Calculated properties

Task: estimate the optB86b-vdW result for AsTe2 in P-3m1, no. 164.
Answer: magnetization M 0.00 μ_B/atom

Q: What does r2SCAN give for SrHf15O31 in P1?
A: The E_form is -3.72 eV per atom.

Task: estimate the r2SCAN+rVV10 result for Li22Cu7Ge7Te4 in R3m.
Answer: G-modulus 31 GPa and E 76 GPa

Q: What does r2SCAN give for AgSbTeO6 in Pna2_1, no. 33?
A: The magnetization M is 0.00 μ_B/atom.

Task: estimate the PBEsol, harmonic result for TlScS2 (thallium scandium sulfide) in P6_3/mmc, no. 194.
Answer: minimum PBEsol ω_opt at Γ (< 0 if imaginary) 35 cm-1, highest zone-centre vibrational frequency in PBEsol neglecting LO–TO splitting 360 cm-1, PBEsol-calculated frequency of the lowest-lying cell-doubling phonon (negative for an unstable mode) 24 cm-1, GGA-PBEsol frequency of the leading phonon instability (negative, 0 if absent) 0 cm-1, PBEsol highest phonon frequency ω_max 360 cm-1 and average phonon frequency (PBEsol) 170 cm-1

Q: What does r2SCAN give for ReMn2CuSi5 (rhenium manganese copper silicide) in Cm, no. 8 (NM calculation)?
A: The E_form is -0.23 eV per atom.

Q: What does r2SCAN+rVV10 give for Ge2SbAsSe2 in P3m1, no. 156?
A: The E_form is -0.14 eV per atom.

Task: estimate the r2SCAN+rVV10 result for ZnBe4Te5 (zinc beryllium telluride) in I-4, no. 82.
Answer: volume 23.4 Å^3/atom

Task: estimate the r2SCAN result for the (11-1) surface of BaLa3LuSi3O13 in P21.
Answer: specific surface energy 1.14 J/m2

Task: estimate the r2SCAN result for Pa3Rh3Sb4 (protactinium rhodium antimonide) in I-43d, no. 220.
Answer: total (electronic + ionic) dielectric constant 54.2

Q: What does r2SCAN+rVV10 give for InSbSe in P2/m?
A: The magnetization M is 0.00 μ_B/atom.

Q: What does r2SCAN give for Rb8YBi7O16 (rubidium yttrium bismuth oxide) in P2, no. 3 (NM calculation)?
A: The volumetric mass density is 6.07 g/cm^3 and the energy of cohesion is 3.84 eV per atom.

Q: What does Boltzmann equation in the hybrid HSE06 give for Ca2Ga2TeO8 in C2/m (temperature: 300)?
A: The κl,avg (HSE06, T = 300 K) is 6 W/m·K, the κL along the lowest-κ direction at 300 K (HSE06, BTE) is 4.62 W/m·K, the ratio of maximum to minimum directional lattice thermal conductivity at 300 K from the Boltzmann transport equation with HSE06 is 1.45, the mean relative phonon linewidth at 300 K (BTE, HSE06) is 2.78 % and the relative coherence contribution to the lattice thermal conductivity at 300 K (BTE, HSE06) is 7.05 %.

Q: What does r2SCAN+U give for TiV2O7 (titanium vanadium oxide) in Cmmm, no. 65?
A: The magnetization M is 0.00 μ_B/atom.

Q: What does r2SCAN give for SnGeSiO6 in P312, no. 149?
A: The E_form is -2.17 eV per atom.

Q: What does r2SCAN give for the Co-Al compound Co2Al9 in P2_1/c, no. 14?
A: The magnetization M is 0.00 μ_B/atom.